First-principles data

- Cu in Fm-3m, Cl on Cu's site, 108-site supercell: DFT-r2SCAN (remark: not checked against measurements) stabilisation energy ΔE with respect to interstitial chlorine (any substituted host atom moved to the bulk) 2.42 eV
- Al in No. 225, H_i, supercell, N_sites = 108: DFT-r2SCAN (remark: not checked against measurements) site preference ΔE = E(off-center H in V_Al) − E(this configuration), with any replaced atom referenced to the bulk 0.38 eV